First-principles data

compound, case, functional, remark, result
reaction Sc(Me-amd)Cp2* → Sc(Me-amd)(Cp)* + (Cp)* on Al/Sc-terminated Al3Sc(111) precovered with 10.3 Sc per nm², "2.03 nm² cell, Me-amd: N,N'-dimethylacetamidinate", harmonic transition-state theory on rev-vdW-DF2, "this method missed its lab check on clean surfaces' barriers; the path may rise further; only an estimate, as no saddle converged; may be too fast, as any rise to the separated fragments isn't counted", log10 of the reaction probability per gas-surface collision at 300 °C 0.0
(CH3)3CNH2* dissociation into CH3C(CH2)(CH3)NH2* + H* on the Mo(110) surface at an acac coverage of 2.3 nm⁻², "1.75 nm² cell, acac: acetylacetonate", harmonic transition-state theory on r2SCAN+rVV10//rev-vdW-DF2, "the same calculation in rev-vdW-DF2 missed its lab check on clean surfaces' barriers; the layer has a lower arrangement that the search missed; any barrier to entering the layer is left out; may be too fast, as any rise to the separated fragments isn't counted", "log10 of the reactive uptake coefficient at 300 °C, excluding site blocking by the layer -2.0"
CH3CH2OH(a) → CH3CHOH(a) + H(a) on Ru(0001) precovered with 1.3 hexafluoroacetylacetonato ligands/nm², "1.59 nm² cell, hfac: hexafluoroacetylacetonate", harmonic transition-state theory on rev-vdW-DF2, this method missed its lab check on clean surfaces' barriers; any barrier to entering the layer is left out, "log10 of the reactive uptake coefficient at 300 °C, excluding site blocking by the layer -0.1"
reaction Ti(N(CH3)2)2Cl2* → Ti(CH3NCH2)(N(CH3)2)Cl2* + H* on Al-terminated γ-TiAl(110) precovered with 17.5 Al per nm², cell cross-section 1.37 nm^2, harmonic transition-state theory on r2SCAN+rVV10//rev-vdW-DF2, "the same calculation in rev-vdW-DF2 missed its lab check on clean surfaces' barriers; the barrier may be too high, as the path starts above the reactants' lowest state; the barrier may be too low, as DFT didn't follow the whole path; the slab's lower magnetic state isn't used; may be too fast, as any rise to the separated fragments isn't counted", log10 of the reaction probability per gas-surface collision at 300 °C 0.0
"Co(CO)3(NO)* → Co(CO)3* + NO* over CoSi(100) terminated by Co and Si, I precoverage 4.3 nm⁻²", cell cross-section 1.17 nm^2, harmonic transition-state theory on RPBE//rev-vdW-DF2, "any barrier to entering the layer is left out; may be too fast, as any rise to the separated fragments isn't counted", "log10 of the reactive uptake coefficient at 300 °C, excluding site blocking by the layer -14.3"
bond scission SiHCl3* → SiCl3* + H* on Ru/Si-terminated CsCl-structure RuSi(110) bearing 16.5 Ru per nm², cell cross-section 0.97 nm^2, harmonic transition-state theory on RPBE//rev-vdW-DF2, "the program warned about an electronic state; the saddle is mainly another motion than the bond's breaking; may be too fast, as any rise to the separated fragments isn't counted", log10 of the reaction probability per gas-surface collision at 300 °C -7.3
MoCl5(a) → MoCl4(a) + Cl(a) on Si-terminated Mo3Si(110) predosed to a coverage of 14.8 H atoms/nm², cell cross-section 1.35 nm^2, harmonic transition-state theory on rev-vdW-DF2, "this method missed its lab check on clean surfaces' barriers; the layer rearranges into a higher form than its reference, and a lower one may exist; a lower path, on which other bonds change too, may exist; any barrier to entering the layer is left out; may be too fast, as any rise to the separated fragments isn't counted", "log10 of the reactive uptake coefficient at 300 °C, excluding site blocking by the layer 0.0"
the reaction Rh(EtCp)(cod)* → Rh(cod)* + (EtCp)* on Rh(111) precovered with 1.3 (EtCp) per nm², "1.57 nm² cell, cod: 1,5-cyclooctadiene", harmonic transition-state theory on r2SCAN+rVV10//rev-vdW-DF2, "the same calculation in rev-vdW-DF2 missed its lab check on clean surfaces' barriers; the energy of spin polarization is rev-vdW-DF2's; the path may rise further; any barrier to entering the layer is left out; only an estimate, as no saddle converged; the slab's lower magnetic state isn't used; may be too fast, as any rise to the separated fragments isn't counted", "log10 of the reactive uptake coefficient at 300 °C, excluding site blocking by the layer 0.0"
bond cleavage in SiH2Cl2* giving SiH2Cl* + Cl* on Si-terminated C54-TiSi2(111) after preadsorption of 15.4 F atoms nm⁻², cell cross-section 1.36 nm^2, harmonic transition-state theory on r2SCAN+rVV10//rev-vdW-DF2, the same calculation in rev-vdW-DF2 missed its lab check on clean surfaces' barriers; the layer has a lower arrangement that the search missed; the surface itself rearranges; counts from the reactant's rearranged layer; may include a further rebuilding of the surface, "log10 of the reactive uptake coefficient at 300 °C, excluding site blocking by the layer -15.5"
chd(ads) → cyclo[CH2CHCHCHCHCH](ads) + H(ads) on PF3-precovered Ir(111) (2.9 PF3 per nm²), "1.03 nm² cell, chd: 1,3-cyclohexadiene", harmonic transition-state theory on r2SCAN+rVV10//rev-vdW-DF2, "the same calculation in rev-vdW-DF2 missed its lab check on clean surfaces' barriers; any barrier to entering the layer is left out; may be too fast, as any rise to the separated fragments isn't counted", "log10 of the reactive uptake coefficient at 300 °C, excluding site blocking by the layer 0.0"
dissociation of adsorbed Si2Cl6 into SiCl2SiCl3* and Cl* on Si-terminated CoSi2(111) bearing 0.7 ⁱPr-DAD per nm², "1.49 nm² cell, iPr-dad: 1,4-diisopropyl-1,4-diazabutadiene", harmonic transition-state theory on RPBE//rev-vdW-DF2, "may be too fast, as any rise to the separated fragments isn't counted", "log10 of the reactive uptake coefficient at 300 °C, excluding site blocking by the layer -21.9"
the reaction HCl* → Cl* + H* on Si-terminated tetragonal WSi2(112) precovered with 12.1 F per nm², 1.24 nm² cell, harmonic transition-state theory on RPBE//rev-vdW-DF2, "the layer has a lower arrangement that the search missed; the surface itself rearranges; the layer rearranges into a higher form than its reference, and a lower one may exist; the search may have missed a lower arrangement of the layer; may include a further rebuilding of the surface; the saddle is mainly another motion than the bond's breaking", "log10 of the reactive uptake coefficient at 300 °C, excluding site blocking by the layer -13.6"
reaction AlH(CH3)2* → AlH(CH3)* + CH3* on Al-terminated RuAl(100) precovered with 2.5 (EtCp) per nm², cell cross-section 1.61 nm^2, harmonic transition-state theory on rev-vdW-DF2, "this method missed its lab check on clean surfaces' barriers; the barrier may be too high, as the path starts above the reactants' lowest state; the layer rearranges into a higher form than its reference, and a lower one may exist; the search may have missed a lower arrangement of the layer; the barrier may be too low, as DFT didn't follow the whole path", "log10 of the reactive uptake coefficient at 300 °C, excluding site blocking by the layer -9.9"
NbI5* → NbI4* + I* step on NbSi2(10-12) with Si termination and 5.2 I per nm² preadsorbed, cell cross-section 1.53 nm^2, harmonic transition-state theory on optB88-vdW//rev-vdW-DF2, "the same calculation in rev-vdW-DF2 missed its lab check on clean surfaces' barriers; any barrier to entering the layer is left out; only an estimate, as no saddle converged; may be too fast, as any rise to the separated fragments isn't counted", "log10 of the reactive uptake coefficient at 300 °C, excluding site blocking by the layer 0.0"
reaction SiH3N(CH3)2* → SiH2N(CH3)2* + H* on Si-terminated IrSi(011) (axes b < a < c) precovered with 3.8 PF3 per nm², cell cross-section 1.57 nm^2, harmonic transition-state theory on r2SCAN+rVV10//rev-vdW-DF2, "the same calculation in rev-vdW-DF2 missed its lab check on clean surfaces' barriers; the layer rearranges into a higher form than its reference, and a lower one may exist; any barrier to entering the layer is left out; may be too fast, as any rise to the separated fragments isn't counted", "log10 of the reactive uptake coefficient at 300 °C, excluding site blocking by the layer -2.7"
the reaction Cu(hfac)(cod)* → Cu(cyclo[CH2CH2CHCHCH2CHCHCH])(hfac)* + H* on Al-terminated θ-CuAl2(001) precovered with 1.6 CH3CH(CH2)CH3 per nm², "1.83 nm² cell, cod: 1,5-cyclooctadiene, hfac: hexafluoroacetylacetonate", harmonic transition-state theory on optB88-vdW//rev-vdW-DF2, "the same calculation in rev-vdW-DF2 missed its lab check on clean surfaces' barriers; the layer has a lower arrangement that the search missed; may be too fast, as any rise to the separated fragments isn't counted", "log10 of the reactive uptake coefficient at 300 °C, excluding site blocking by the layer 0.0"
AlCl3* → AlCl2* + Cl* on the Al-terminated Al3Ti(110) surface with 3.6 CH3CH(CH3)O/nm² preadsorbed, cell cross-section 1.4 nm^2, harmonic transition-state theory on r2SCAN+rVV10//rev-vdW-DF2, "the same calculation in rev-vdW-DF2 missed its lab check on clean surfaces' barriers; the layer rearranges into a higher form than its reference, and a lower one may exist; no saddle was found on the path; may be too fast, as any rise to the separated fragments isn't counted", "log10 of the reactive uptake coefficient at 300 °C, excluding site blocking by the layer 0.0"